Compound  Symmetry  Case  Method  Remark  Result
BaLaAl2Ge2  P-3m1  -  PET-OMAD-S (machine-learned potential)  -  bulk modulus B0 54 GPa
Gd₂Ti₂O₇  Fd3̄m  Ce on the Gd site, 1 in 8  PBEsol  doubtful  net spin magnetisation per cell 34 Bohr magnetons; max. atomic spin moment ms 6.737 Bohr magnetons
K₂RuBr₆  Fm3̄m  Se on the Br site, 1 in 24  PBEsol  -  density of electronic states g(E) within roughly 0.4 eV on either side of the Fermi level 0.468 states/eV per atom; spin polarization near the Fermi level -49.19 %; net spin magnetisation per cell 5 Bohr magnetons; max. atomic spin moment ms 1.252 Bohr magnetons
(001) CsBH₄ surface  F4̄3m  3.6 Å film  PBEsol  -  surface energy 0.1 J/m^2
Ba3SrNb2O9  P-3m1  Rb substituting for Ba (12-fold site), 1 in 9  r2SCAN  -  lattice constant a 6.009 angstrom; c-axis length 7.465 angstrom; average nearest-neighbor distance at the 12-coordinate dopant site 3.076 angstrom; volumetric strain based on volume per atom -0.682 %
AuGaSe2  I-42m  (101) surface, 15.4 Å film  r2SCAN  -  EA 4.4 eV
(100) Ba₂LaRh surface  P4/nmm  8.2 Å film  r2SCAN+rVV10  -  surface energy 0.7 J/m^2
VFe₂Pt₂  -  thin (001)-oriented layer, about 8 Å thick ({110} on the underlying tetragonal axes), with Ni for the outermost Pt  vdW-DF-C09  doubtful  work function 4.2 eV